Simulation summary

compound; symmetry; theory; average volume per atom [Å³/atom]
Ni3Mo3C; Fd-3m; r2SCAN meta-GGA; 12